Relaxed structures from a DFT study of interstitial O near the interface of orthorhombic Hf0.5Zr0.5O2(100) on amorphous SiO2

They can include metastable forms and reference structures, such as a clean host or a free molecule. Learned potentials proposed many of the starting structures, and made any amorphous part.

A periodic cell (Hf25O175Si37Zr25, charge -1, net moment 1 μB), relaxed in HSE06:
262
Lattice="11.3069 0 0 0.0483 11.343 0 0 0 25.8547" pbc="T T T"
O 2.981 5.933 0.076
O 9.815 7.943 0.129
O 6.709 1.062 0.205
O 9.3 1.762 0.212
O 5.064 7.61 0.176
O 7.373 8.854 0.193
O 11.304 10.153 0.227
O 2.561 10.89 0.348
O 4.994 4.192 0.396
O 0.493 6.757 0.393
Zr 9.149 4.062 0.939
Hf 1.257 4.897 0.904
Hf 3.674 9.249 0.932
Zr 2.443 1.757 0.968
Zr 6.853 10.665 1.331
Hf 5.927 2.793 1.355
Zr 4.652 5.852 1.354
Hf 8.226 7.386 1.374
Hf 10.483 0.63 1.467
Zr 0.057 8.469 1.459
O 10.876 3.224 1.635
O 4.277 1.668 1.81
O 8.807 10.79 1.795
O 6.591 6.242 1.897
O 2.029 8.652 1.896
O 2.106 3.349 2.367
O 7.657 3.335 2.436
O 5.241 10.16 2.368
O 0.934 1.09 2.5
O 8.857 5.566 2.581
O 2.978 5.681 2.576
O 4.29 7.891 2.614
O 9.715 7.95 2.628
O 0.245 5.147 2.733
O 6.496 1.034 2.776
O 11.036 10.211 2.795
O 7.412 8.852 2.875
O 5.217 4.2 2.966
O 9.77 1.573 3.197
O 0.616 7.133 3.175
O 3.01 10.939 3.166
Zr 0.21 2.918 3.548
Zr 4.591 0.601 3.661
Zr 7.05 5.157 3.661
Zr 2.553 7.537 3.671
Zr 9.247 9.749 3.745
Hf 3.367 4.175 3.991
Hf 10.277 6.248 4.005
Hf 5.686 8.673 3.963
Hf 7.944 1.842 4.052
Hf 1.246 10.992 4.057
O 3.536 2.128 4.512
O 5.859 6.607 4.492
O 10.193 4.154 4.568
O 8.075 11.141 4.579
O 1.442 8.994 4.678
O 5.085 10.402 5.035
O 0.497 1.401 5.063
O 7.26 3.611 5.072
O 2.766 5.932 5.098
O 9.588 8.169 5.103
O 1.655 3.671 5.204
O 8.466 5.886 5.227
O 3.991 8.159 5.269
O 10.713 10.447 5.319
O 6.169 1.349 5.371
O 4.667 4.348 5.709
O 6.996 8.876 5.662
O 9.093 2.041 5.84
O 0.13 6.537 5.755
O 2.502 11.245 5.798
Zr 2.293 1.922 6.287
Zr 9.089 4.112 6.326
Zr 4.589 6.402 6.284
Zr 0.071 8.682 6.264
Zr 6.851 10.947 6.307
Hf 10.359 0.697 6.633
Hf 8.145 7.484 6.593
Hf 3.616 9.753 6.612
Hf 5.826 2.949 6.663
Hf 1.354 5.211 6.661
O 6.43 6.307 7.129
O 4.115 1.842 7.233
O 10.94 4.034 7.191
O 1.918 8.617 7.186
O 8.671 10.898 7.221
O 0.819 1.211 7.621
O 5.379 10.299 7.648
O 7.591 3.496 7.744
O 3.14 5.737 7.691
O 9.897 8.018 7.677
O 11.037 10.273 7.842
O 1.984 3.472 7.941
O 8.772 5.748 7.855
O 4.271 8.048 7.878
O 6.508 1.217 8.001
O 7.515 8.642 8.33
O 5.231 4.053 8.425
O 0.759 6.327 8.368
O 3.068 10.871 8.408
O 9.766 1.827 8.46
Zr 6.938 5.286 8.915
Zr 2.504 7.494 8.887
Zr 9.226 9.793 8.891
Zr 4.728 0.698 8.961
Zr 0.177 2.942 8.955
Hf 10.209 6.479 9.189
Hf 1.214 10.882 9.153
Hf 5.7 8.767 9.283
Hf 7.918 1.987 9.357
Hf 3.421 4.102 9.351
O 5.701 6.678 9.702
O 1.216 8.829 9.682
O 10.312 4.414 9.845
O 3.537 2.034 10.015
O 8.304 11.341 10.006
O 0.644 1.273 10.118
O 5.184 10.529 10.242
O 2.737 5.884 10.268
O 9.602 8.215 10.252
O 7.299 3.768 10.42
O 8.411 6.034 10.409
O 10.714 10.439 10.374
O 6.192 1.517 10.644
O 1.599 3.604 10.633
O 3.894 8.265 10.571
O 11.316 6.614 11.025
O 7.022 9.014 10.956
O 4.664 4.367 11.059
O 2.267 10.902 11.139
O 9.146 2.273 11.167
Zr 0.127 8.725 11.449
Zr 2.171 1.608 11.516
Zr 9.042 4.334 11.495
Zr 4.462 6.464 11.454
Hf 9.963 0.468 11.672
Zr 6.742 11.021 11.679
Hf 8.233 7.617 11.838
Hf 1.228 5.322 11.854
Hf 5.904 3.102 12.103
O 6.389 6.431 12.168
O 1.809 8.299 12.314
Hf 3.341 9.556 12.314
O 10.859 4.046 12.533
O 0.259 1.535 12.608
O 8.448 11.176 12.618
O 3.001 5.87 12.837
O 9.895 8.233 12.892
O 3.454 1.046 12.977
O 8.782 5.861 12.994
O 10.957 10.387 12.952
O 6.072 1.322 13.14
O 5.157 10.445 13.072
O 7.448 3.865 13.231
O 4.622 7.786 13.2
O 1.889 3.324 13.271
Si 0.276 2.918 13.414
O 7.293 8.339 13.543
O 4.529 3.469 13.578
Si 6.114 7.291 13.58
Si 4.78 0.554 13.772
O 0.799 5.895 13.785
Si 10.339 9.328 14.021
Si 7.816 5.205 14.139
O 2.719 9.906 14.198
Si 2.275 6.168 14.326
Si 3.16 3.554 14.379
O 6.504 6.078 14.628
O 0.309 8.783 14.832
O 11.058 2.704 14.878
O 9.207 9.618 15.14
O 2.891 4.929 15.175
O 2.527 7.481 15.208
Si 1.881 8.971 15.19
O 4.742 0.69 15.401
O 2.853 2.394 15.472
O 8.707 5.001 15.471
O 0.368 0.302 16
Si 11.073 1.778 16.196
Si 4.08 1.84 16.355
O 5.052 3.14 16.548
O 9.548 7.352 16.457
O 9.518 1.587 16.585
Si 9.231 8.939 16.621
Si 9.422 5.766 16.714
O 1.792 9.57 16.717
O 10.809 5.006 17.069
Si 0.549 10.502 17.166
O 0.546 2.632 17.323
O 7.488 3.02 17.345
O 7.799 9.117 17.408
O 10.455 9.685 17.398
Si 6.03 3.529 17.769
O 3.634 1.392 17.852
Si 8.711 2.136 17.863
Si 11.079 3.8 18.131
O 8.617 5.543 18.078
O 6.082 5.103 18.166
O 0.828 11.332 18.534
O 8.146 0.881 18.687
O 9.732 3.077 18.706
Si 7.084 8.867 18.866
O 5.551 2.666 19.048
Si 7.336 5.766 18.991
O 5.469 9 19.134
Si 4.219 1.795 19.326
O 7.324 7.337 19.276
O 0.643 4.296 19.368
O 1.312 6.837 19.698
O 7.78 9.905 19.886
O 0.617 9.308 20.008
Si 0.321 10.876 20.001
Si 8.508 11.335 19.993
O 4.607 0.448 20.096
O 10.068 11.121 20.16
O 3.297 2.62 20.383
O 7.489 5.003 20.396
Si 1.162 5.389 20.403
O 3.128 8.645 20.419
Si 1.586 8.177 20.565
Si 4.734 8.73 20.577
O 2.622 5.029 20.95
O 0.976 0.319 21.201
O 5.09 4.331 21.199
O 7.967 0.811 21.265
O 5.279 7.394 21.31
Si 3.585 3.85 21.43
O 5.131 9.882 21.645
Si 4.66 0.083 21.678
Si 6.604 4.561 21.67
O 0.18 5.515 21.687
O 1.079 7.925 22.085
O 7.23 3.193 22.223
O 3.252 0.232 22.392
Si 7.201 1.602 22.408
O 5.691 1.043 22.46
Si 1.691 0.504 22.625
O 6.576 5.719 22.798
Si 0.489 6.611 22.854
Si 5.556 6.976 22.855
O 3.406 3.573 23.013
O 1.457 2.001 23.18
O 4.175 6.62 23.582
O 6.266 8.174 23.699
O 1.217 10.796 23.745
O 7.994 1.319 23.781
O 1.695 6.177 23.814
O 10.488 6.768 23.768
Si 2.578 2.735 24.133
Si 2.928 6.884 24.603
O 3.418 1.686 24.993
O 2.798 8.413 25.085
Si 5.998 8.649 25.205
Si 7.907 1.841 25.283
Si 1.171 10.978 25.344
O 1.909 3.479 25.449
Si 10.308 6.438 25.369
O 7.502 3.373 25.634
O 10.764 4.797 25.611
O 5.322 10.072 25.573
O 0.642 1.126 25.798
O 8.722 5.882 25.839

A periodic cell (Hf25O175Si37Zr25, charge -1, net moment 1 μB), relaxed in HSE06:
262
Lattice="11.3069 0 0 0.0483 11.343 0 0 0 25.8547" pbc="T T T"
O 6.427 1.265 0.044
O 3.009 5.885 0.007
O 8.834 0.677 0.129
O 8.756 5.929 0.069
O 4.72 7.797 0.19
O 9.832 7.975 0.188
O 0.048 10.093 0.234
O 5.183 4.314 0.348
O 0.552 6.806 0.311
O 7.209 8.844 0.306
O 2.567 10.893 0.336
Hf 1.298 4.972 0.921
Zr 2.418 1.769 0.952
Zr 9.291 4.227 1.172
Zr 6.983 10.898 1.165
Zr 4.657 5.923 1.348
Hf 10.414 0.474 1.448
Hf 5.973 2.88 1.374
Hf 3.783 9.614 1.395
O 10.461 2.607 1.474
Hf 8.24 7.466 1.469
Zr 0.123 8.432 1.509
O 4.275 1.746 1.833
O 2.128 8.601 1.822
O 6.54 6.326 1.878
O 8.765 10.465 1.946
O 1.952 3.363 2.321
O 11.118 4.795 2.427
O 5.529 10.214 2.447
O 0.989 1.017 2.476
O 7.682 3.399 2.538
O 2.976 5.652 2.527
O 6.577 1.108 2.688
O 8.753 5.686 2.681
O 9.834 7.908 2.696
O 4.328 7.973 2.746
O 11.084 10.177 2.808
O 5.204 4.237 2.961
O 0.715 6.998 3.093
O 3.151 10.816 3.053
O 7.527 8.527 3.177
O 9.738 1.313 3.314
Zr 0.07 2.814 3.37
Zr 4.722 0.643 3.675
Zr 7.029 5.198 3.72
Zr 2.539 7.525 3.699
Zr 9.261 9.708 3.823
Hf 10.379 6.171 3.934
Hf 3.358 4.16 3.996
Hf 1.273 10.993 4.049
Hf 7.963 1.846 4.103
Hf 5.761 8.663 4.074
O 3.533 2.095 4.452
O 10.192 4.074 4.564
O 5.836 6.589 4.569
O 8.001 11.098 4.605
O 1.469 8.995 4.667
O 0.512 1.408 5.026
O 7.256 3.641 5.127
O 2.798 5.923 5.081
O 5.085 10.43 5.068
O 1.696 3.671 5.23
O 9.603 8.174 5.193
O 6.152 1.374 5.317
O 8.52 5.875 5.27
O 10.776 10.449 5.32
O 4.008 8.154 5.351
O 4.648 4.32 5.704
O 0.176 6.523 5.714
O 2.533 11.241 5.744
O 6.963 8.874 5.816
O 9.067 2.028 5.882
Zr 2.293 1.924 6.267
Zr 9.095 4.124 6.342
Zr 4.595 6.398 6.324
Zr 0.086 8.673 6.278
Zr 6.858 10.96 6.344
Hf 10.378 0.696 6.628
Hf 8.182 7.468 6.627
Hf 3.632 9.757 6.631
Hf 5.833 2.967 6.679
Hf 1.368 5.194 6.665
O 4.128 1.83 7.212
O 10.953 4.041 7.198
O 6.442 6.284 7.157
O 1.927 8.627 7.203
O 8.692 10.886 7.229
O 0.833 1.211 7.597
O 3.139 5.731 7.704
O 9.934 8.013 7.719
O 5.388 10.299 7.684
O 7.608 3.501 7.776
O 11.049 10.276 7.845
O 8.787 5.751 7.889
O 4.274 8.048 7.925
O 6.524 1.22 7.982
O 1.996 3.463 7.954
O 5.233 4.053 8.428
O 0.766 6.328 8.372
O 7.546 8.623 8.399
O 3.071 10.892 8.405
O 9.786 1.821 8.471
Zr 6.95 5.293 8.938
Zr 2.504 7.495 8.904
Zr 9.242 9.792 8.908
Zr 4.738 0.702 8.961
Zr 0.187 2.947 8.958
Hf 10.226 6.487 9.218
Hf 1.223 10.878 9.156
Hf 5.714 8.769 9.309
Hf 7.935 1.992 9.363
Hf 3.423 4.107 9.362
O 5.708 6.679 9.727
O 1.222 8.831 9.699
O 10.326 4.417 9.859
O 3.553 2.038 10.021
O 8.312 11.341 10.017
O 0.673 1.276 10.102
O 2.745 5.889 10.283
O 9.612 8.224 10.289
O 5.186 10.54 10.255
O 7.308 3.771 10.436
O 8.422 6.039 10.432
O 10.727 10.448 10.384
O 6.203 1.523 10.637
O 1.609 3.608 10.637
O 3.902 8.271 10.605
O 11.334 6.623 11.042
O 7.012 9.02 11.003
O 4.672 4.372 11.064
O 2.274 10.899 11.146
O 9.155 2.275 11.168
Zr 2.184 1.606 11.512
Zr 9.05 4.339 11.506
Zr 4.471 6.471 11.473
Zr 0.134 8.737 11.469
Hf 9.96 0.47 11.678
Zr 6.744 11.028 11.688
Hf 1.239 5.322 11.864
Hf 8.239 7.624 11.865
Hf 5.912 3.105 12.1
O 6.396 6.433 12.19
O 1.813 8.31 12.341
Hf 3.347 9.562 12.334
O 10.866 4.05 12.539
O 0.269 1.539 12.594
O 8.451 11.182 12.63
O 3.004 5.876 12.85
O 9.903 8.241 12.917
O 3.456 1.039 12.983
O 8.789 5.862 13.006
O 10.963 10.399 12.962
O 6.071 1.326 13.139
O 5.167 10.445 13.09
O 7.456 3.861 13.234
O 4.629 7.784 13.229
O 1.898 3.333 13.262
Si 0.289 2.918 13.406
O 4.535 3.473 13.575
Si 6.12 7.287 13.606
O 7.306 8.327 13.583
Si 4.784 0.556 13.779
O 0.802 5.897 13.795
Si 10.344 9.346 14.036
Si 7.818 5.201 14.142
O 2.729 9.911 14.225
Si 2.276 6.175 14.337
Si 3.165 3.564 14.373
O 6.504 6.062 14.645
O 11.084 2.698 14.872
O 0.311 8.803 14.851
O 9.211 9.66 15.147
O 2.896 4.933 15.18
O 2.522 7.483 15.227
Si 1.884 8.977 15.21
O 4.745 0.699 15.409
O 2.847 2.398 15.458
O 8.719 4.996 15.466
O 0.365 0.299 16.026
Si 11.079 1.781 16.193
Si 4.076 1.859 16.345
O 9.538 7.376 16.421
O 5.05 3.158 16.518
O 9.516 1.616 16.556
Si 9.217 8.959 16.617
Si 9.43 5.79 16.689
O 1.787 9.567 16.743
O 10.816 5.03 17.048
Si 0.54 10.494 17.188
O 0.546 2.64 17.32
O 7.483 3.054 17.32
O 7.777 9.137 17.395
O 10.441 9.683 17.417
Si 6.025 3.571 17.731
O 3.624 1.444 17.849
Si 8.706 2.166 17.831
Si 11.078 3.821 18.107
O 6.077 5.154 18.087
O 8.626 5.594 18.056
O 8.138 0.896 18.631
O 0.819 11.307 18.565
O 9.725 3.106 18.68
Si 7.32 5.808 18.931
Si 7.052 8.903 18.851
O 5.541 2.742 19.033
O 5.439 9.046 19.145
Si 4.214 1.863 19.314
O 0.655 4.327 19.331
O 7.278 7.369 19.252
O 1.305 6.883 19.702
O 7.758 9.937 19.866
Si 8.423 0.033 19.958
Si 0.278 10.894 20.032
O 4.593 0.508 20.075
O 0.556 9.323 20.116
O 10.028 11.168 20.166
O 7.463 5.02 20.317
O 3.31 2.694 20.38
Si 1.135 5.422 20.378
O 3.102 8.705 20.449
Si 1.571 8.201 20.607
Si 4.712 8.802 20.597
O 2.58 5.073 20.974
O 0.924 0.363 21.218
O 7.881 0.882 21.187
O 5.067 4.449 21.248
Si 3.573 3.912 21.445
O 5.256 7.48 21.354
Si 6.615 4.647 21.629
O 0.1 5.535 21.625
O 5.118 9.966 21.648
Si 4.631 0.165 21.661
O 1.112 7.882 22.134
O 7.216 3.276 22.177
Si 7.158 1.688 22.347
O 3.218 0.305 22.363
O 5.641 1.151 22.433
Si 1.658 0.536 22.632
O 6.713 5.842 22.72
Si 0.46 6.558 22.837
Si 5.594 7.002 22.863
O 3.366 3.584 23.015
O 1.393 2.025 23.197
O 4.285 6.364 23.548
O 7.966 1.404 23.695
O 1.697 5.993 23.708
O 1.237 10.789 23.742
O 10.499 6.75 23.793
O 6.117 8.219 23.807
Si 2.524 2.758 24.133
Si 2.975 6.641 24.443
O 2.8 8.285 24.625
O 3.361 1.697 24.98
Si 7.874 1.719 25.249
Si 5.825 8.736 25.304
Si 1.171 10.969 25.344
Si 10.315 6.465 25.407
O 1.886 3.504 25.472
O 10.806 4.807 25.668
O 5.263 10.206 25.683
O 0.598 1.095 25.786
O 7.943 3.224 25.791

A periodic cell (Hf25O175Si37Zr25, charge -2), relaxed in HSE06:
262
Lattice="11.3069 0 0 0.0483 11.343 0 0 0 25.8547" pbc="T T T"
O 3.098 5.909 0.029
O 8.779 5.907 0.041
O 6.676 1.064 0.187
O 5.129 7.593 0.165
O 9.876 7.939 0.208
O 7.424 8.857 0.201
O 0.117 10.085 0.264
O 2.659 10.87 0.335
O 5.277 4.218 0.354
O 0.589 6.784 0.373
Hf 1.374 4.96 0.94
Hf 3.736 9.216 0.933
Zr 2.468 1.725 0.973
Zr 9.309 4.192 1.139
Zr 6.884 10.676 1.322
Hf 10.461 0.514 1.414
Hf 6.058 2.759 1.36
Zr 4.728 5.818 1.355
Hf 8.253 7.417 1.436
O 10.508 2.634 1.467
Zr 0.107 8.435 1.537
O 4.322 1.743 1.825
O 6.601 6.276 1.943
O 2.087 8.677 1.923
O 8.793 10.671 1.911
O 2 3.326 2.333
O 5.266 10.147 2.353
O 0.959 1.04 2.488
O 7.687 3.349 2.544
O 11.183 4.796 2.457
O 2.941 5.624 2.51
O 4.314 7.838 2.624
O 8.789 5.635 2.669
O 9.755 7.927 2.702
O 6.541 1.017 2.77
O 11.069 10.171 2.82
O 7.419 8.79 2.936
O 5.205 4.237 2.963
O 0.673 7.047 3.132
O 3.04 10.972 3.182
O 9.748 1.372 3.327
Zr 0.086 2.823 3.38
Zr 4.614 0.615 3.657
Zr 7.035 5.166 3.718
Zr 2.531 7.537 3.665
Zr 9.262 9.755 3.781
Hf 10.375 6.146 3.936
Hf 3.353 4.16 3.99
Hf 5.687 8.665 3.978
Hf 7.951 1.818 4.106
Hf 1.254 11.008 4.06
O 3.543 2.135 4.506
O 5.86 6.612 4.54
O 10.202 4.091 4.587
O 8.032 11.104 4.63
O 1.467 9.005 4.702
O 5.081 10.406 5.037
O 0.505 1.423 5.058
O 7.253 3.62 5.133
O 2.79 5.927 5.073
O 1.679 3.686 5.229
O 9.576 8.198 5.17
O 8.508 5.876 5.255
O 3.986 8.159 5.284
O 10.733 10.457 5.329
O 6.157 1.35 5.38
O 4.664 4.345 5.708
O 0.149 6.526 5.73
O 6.956 8.856 5.714
O 2.501 11.257 5.811
O 9.069 2.039 5.896
Zr 2.28 1.94 6.274
Zr 9.091 4.12 6.339
Zr 4.591 6.405 6.286
Zr 0.066 8.68 6.253
Zr 6.842 10.933 6.325
Hf 10.37 0.704 6.628
Hf 8.164 7.48 6.591
Hf 3.601 9.753 6.603
Hf 5.826 2.955 6.674
Hf 1.36 5.204 6.656
O 6.43 6.295 7.146
O 4.109 1.851 7.241
O 10.944 4.047 7.211
O 1.914 8.615 7.203
O 8.673 10.904 7.241
O 0.816 1.223 7.626
O 3.135 5.738 7.693
O 9.909 8.019 7.708
O 5.357 10.3 7.66
O 7.593 3.501 7.779
O 11.041 10.277 7.843
O 8.774 5.755 7.876
O 4.268 8.047 7.894
O 6.504 1.216 8.014
O 1.984 3.474 7.955
O 5.227 4.062 8.436
O 0.758 6.331 8.376
O 7.517 8.653 8.354
O 3.06 10.876 8.42
O 9.77 1.83 8.487
Zr 6.937 5.297 8.919
Zr 2.496 7.499 8.885
Zr 9.229 9.801 8.89
Zr 4.714 0.703 8.954
Zr 0.174 2.952 8.959
Hf 10.211 6.491 9.198
Hf 1.208 10.89 9.151
Hf 3.417 4.113 9.349
Hf 5.697 8.777 9.285
Hf 7.915 1.996 9.361
O 5.697 6.69 9.719
O 1.217 8.838 9.697
O 10.309 4.425 9.858
O 8.257 0.005 10.027
O 3.538 2.045 10.025
O 0.648 1.279 10.123
O 5.187 10.541 10.246
O 2.738 5.893 10.277
O 9.599 8.227 10.274
O 7.292 3.779 10.438
O 8.406 6.047 10.42
O 10.713 10.45 10.377
O 1.591 3.616 10.635
O 3.889 8.278 10.594
O 6.192 1.528 10.656
O 11.319 6.629 11.033
O 7.009 9.023 10.981
O 4.659 4.378 11.068
O 9.14 2.286 11.181
O 2.268 10.909 11.151
Zr 2.169 1.619 11.51
Zr 9.039 4.347 11.496
Zr 4.464 6.475 11.46
Zr 0.123 8.74 11.45
Hf 9.95 0.48 11.668
Zr 6.74 11.032 11.681
Hf 8.23 7.63 11.845
Hf 1.23 5.334 11.853
Hf 5.905 3.112 12.097
O 6.388 6.437 12.184
O 1.798 8.316 12.34
Hf 3.333 9.563 12.32
O 10.855 4.066 12.536
O 0.253 1.552 12.612
O 8.446 11.186 12.631
O 2.994 5.893 12.844
O 9.893 8.248 12.903
O 3.448 1.069 12.981
O 8.78 5.874 12.997
O 10.96 10.406 12.951
O 5.146 10.458 13.077
O 6.066 1.335 13.152
O 1.89 3.356 13.249
O 7.446 3.872 13.238
O 4.621 7.792 13.222
Si 0.281 2.939 13.405
O 4.532 3.494 13.581
Si 6.113 7.298 13.594
O 7.295 8.344 13.564
Si 4.77 0.567 13.77
O 0.79 5.914 13.789
Si 10.336 9.353 14.018
Si 7.814 5.213 14.135
O 2.716 9.924 14.218
Si 2.264 6.195 14.329
Si 3.155 3.586 14.361
O 6.506 6.082 14.642
O 0.296 8.815 14.849
O 11.099 2.744 14.884
O 9.2 9.659 15.128
O 2.885 4.953 15.174
O 2.506 7.501 15.227
Si 1.869 8.997 15.206
O 4.714 0.699 15.402
O 2.824 2.418 15.441
O 8.721 5.007 15.458
O 0.363 0.333 16.023
Si 11.083 1.817 16.196
Si 4.041 1.861 16.329
O 9.524 7.381 16.443
O 9.516 1.647 16.545
O 5.029 3.147 16.52
Si 9.208 8.971 16.601
Si 9.415 5.792 16.695
O 1.768 9.595 16.738
O 10.803 5.044 17.076
Si 0.522 10.527 17.184
O 0.537 2.666 17.341
O 7.459 3.023 17.336
O 7.761 9.159 17.358
O 10.425 9.708 17.399
Si 5.999 3.531 17.746
O 3.558 1.447 17.821
Si 8.702 2.156 17.834
O 8.589 5.556 18.041
Si 11.057 3.833 18.137
O 6.045 5.11 18.12
O 0.722 0.013 18.56
O 8.17 0.866 18.622
O 9.705 3.103 18.692
Si 7.039 8.9 18.808
Si 7.295 5.792 18.93
O 5.508 2.67 19.023
O 5.428 9.041 19.091
O 7.268 7.364 19.185
Si 4.155 1.824 19.294
O 0.601 4.332 19.385
O 1.286 6.872 19.715
O 7.746 9.913 19.841
Si 8.417 0.003 19.96
O 4.487 0.437 20.015
O 0.61 9.342 20.046
Si 0.273 10.902 20.034
O 10.015 11.114 20.2
O 7.456 5.058 20.341
O 3.273 2.656 20.377
Si 1.137 5.422 20.418
O 3.122 8.661 20.432
Si 1.577 8.204 20.592
Si 4.73 8.776 20.557
O 2.602 5.058 20.944
O 0.898 0.37 21.232
O 7.848 0.85 21.174
O 5.063 4.387 21.183
O 5.322 7.459 21.282
Si 3.567 3.882 21.432
Si 4.59 0.126 21.607
Si 6.588 4.616 21.623
O 5.138 9.945 21.604
O 0.171 5.543 21.711
O 7.227 3.25 22.136
O 1.082 7.943 22.111
O 3.197 0.22 22.346
O 5.566 1.185 22.316
Si 7.103 1.666 22.319
Si 1.653 0.516 22.645
O 6.604 5.764 22.755
Si 5.596 7.028 22.826
Si 0.51 6.623 22.887
O 3.384 3.597 23.009
O 1.45 2.012 23.208
O 4.208 6.659 23.527
O 7.816 1.34 23.69
O 6.315 8.204 23.684
O 1.241 10.768 23.749
O 1.744 6.177 23.802
O 10.523 6.768 23.817
Si 2.579 2.752 24.15
Si 2.985 6.885 24.582
O 3.442 1.708 24.986
O 2.85 8.402 25.083
Si 8.022 1.609 25.245
Si 6.057 8.645 25.206
Si 10.367 6.442 25.424
Si 1.247 10.932 25.356
O 1.942 3.506 25.478
O 5.364 10.058 25.564
O 9.282 0.785 25.676
O 10.842 4.796 25.678
O 0.73 1.08 25.788
O 7.965 3.134 25.798
